DFT results

Crystal; Space group; System; Method; Remark; Result; measured
Ba2PtAu; #38; at 1.5 GPa; hybrid DFT (HSE06); -; min. optical phonon freq. at Γ (imag. as negative) 52.31 cm^-1; -
ZnHfN2; #141; -; DFT (PBEsol); -; "min. optical phonon freq. at Γ (imag. as negative) -91.66 cm^-1; ε∞ (isotropic average) 9.560; isotropically averaged refractive index n(λ → ∞) 3.092"; -
KBC; P-6m2; -; DFT (PBEsol); -; min. optical phonon freq. at Γ (imag. as negative) 167.4 cm^-1; -
BaSrScAsO6; #216; -; MACE-MPA-0 (machine-learned potential); -; min. optical phonon freq. at Γ (imag. as negative) 101.1 cm^-1; -
InAlS2; I4/mcm; -; DFT (r2SCAN); -; min. optical phonon freq. at Γ (imag. as negative) 51.43 cm^-1; -
WNi2; #71; +2% biaxial strain in the (001) plane, other dimensions held; DFT (PBEsol); -; min. optical phonon freq. at Γ (imag. as negative) 129.4 cm^-1; -
Al2STe2; I41md; -; DFT (LDA); -; min. optical phonon freq. at Γ (imag. as negative) 36.49 cm^-1; -
Sn2Ge5Si; #156; -3% uniaxial strain along [0001]; DFT (PBEsol); -; min. optical phonon freq. at Γ (imag. as negative) 36.79 cm^-1; -
Zr2CoNi; #11; +1% biaxial strain in the (001) plane, other dimensions held; DFT (PBEsol); -; min. optical phonon freq. at Γ (imag. as negative) 90.04 cm^-1; -
InAsS4; #82; -; DFT (PBEsol); -; "min. optical phonon freq. at Γ (imag. as negative) 68.65 cm^-1; ε∞ (isotropic average) 6.360; isotropically averaged refractive index n(λ → ∞) 2.522; birefringence (ne − no) 0.088"; -
CoPdAs; #216; on the lattice of RuPdAs; PET-OMat-S (machine-learned potential); -; min. optical phonon freq. at Γ (imag. as negative) 154.0 cm^-1; -
WMn2Pt; #123; +1.6% uniaxial strain along [110], other dimensions held; PET-OMat-S (machine-learned potential); -; min. optical phonon freq. at Γ (imag. as negative) 100.5 cm^-1; -
Zr3N2; #166; at 1.5 GPa; DFT (PBEsol); -; min. optical phonon freq. at Γ (imag. as negative) 94.77 cm^-1; -
Ga2Al3P3N2; #160; -; DFT (PBEsol); -; min. optical phonon freq. at Γ (imag. as negative) 65.57 cm^-1; -
SiTe2; #72; +1.5% biaxial strain in the (001) plane; rVV10; -; min. optical phonon freq. at Γ (imag. as negative) 42.28 cm^-1; -
BaAl3Si; #107; -; PET-MAD-S 1.6 (machine-learned potential); -; min. optical phonon freq. at Γ (imag. as negative) 120.7 cm^-1; -
ScZrAl; #107; -; HSE12; -; min. optical phonon freq. at Γ (imag. as negative) 195.7 cm^-1; -
calcite-type MgCO3; -; -4.5% uniaxial strain along [1-100]; DFT (r2SCAN); -; "min. optical phonon freq. at Γ (imag. as negative) 210.4 cm^-1; average κL at 300 K 18.53 W m⁻¹ K⁻¹; κl,avg (300 K, no isotope scattering) 18.92 W m⁻¹ K⁻¹"; unstrained MgCO3 (magnesite, R-3c): thermal conductivity = 5.83 W/(m K)
NiAu2Ga; Pmmm; -; DFT (r2SCAN); -; min. optical phonon freq. at Γ (imag. as negative) 39.49 cm^-1; -
Cd2Zn3Te5; I-4m2; -; bond-order (force field); -; min. optical phonon freq. at Γ (imag. as negative) 44.43 cm^-1; -
RuCu; #38; -; SevenNet-l3i5 (machine-learned potential); -; min. optical phonon freq. at Γ (imag. as negative) 95.76 cm^-1; -
SbNO; #9; -; rev-vdW-DF2; doubtful: it relaxed to a cell whose proportions differ from the given one's by over 8%; min. optical phonon freq. at Γ (imag. as negative) 163.7 cm^-1; -
Zn4SbPN6; Cm; -; hybrid DFT (HSE06); -; min. optical phonon freq. at Γ (imag. as negative) 120.2 cm^-1; -
HfZrMoZn; P4mm; -; DFT (PBEsol); -; "min. optical phonon freq. at Γ (imag. as negative) 97.07 cm^-1; basal-plane ρe-ph at 300 K 25.16 μΩ-cm; ρph(300 K) along c 39.36 μΩ-cm; electron-phonon coupling strength λ 0.622; mean free path le of conduction electrons at 300 K 3.803 nm"; -